CdSr2P2 in Cmc21, no. 36 by r2SCAN+rVV10 -> α_V/3 at room temperature (r2SCAN, full QHA) 14.1 10⁻⁶/K, absolute ratio of negative- to positive-Grüneisen mode contributions to thermal expansion at room temperature, calculated with r²SCAN 0.00 %